{"compound": "TaWSi2C4", "space_group": "P3m1", "method": "SevenNet-0 (machine-learned potential)", "lowest optical phonon at the zone centre (negative if imaginary) [cm⁻¹]": 28.25}
{"compound": "GaNiIr2", "space_group": "P4/mmm", "method": "r2SCAN meta-GGA", "lowest optical phonon at the zone centre (negative if imaginary) [cm⁻¹]": 74.02}
{"compound": "BaMnSnSb", "space_group": "Cmcm", "method": "DFT (PBEsol)", "lowest optical phonon at the zone centre (negative if imaginary) [cm⁻¹]": 43.63}
{"compound": "AgAu2Cu2", "space_group": "C2/c", "system": "(001) biaxial strain, ε∥ = +1.5%, ε⊥ = 0", "method": "PET-OMat-S (machine-learned potential)", "lowest optical phonon at the zone centre (negative if imaginary) [cm⁻¹]": 32.68}